Calculated properties

PBE+D3(BJ) gives Bi3Sb3SeS2Te6 (Cm) an energy of mixing from BiSbSeTe2 and BiSbSTe2 in the R3m structure of 2.646 meV/atom.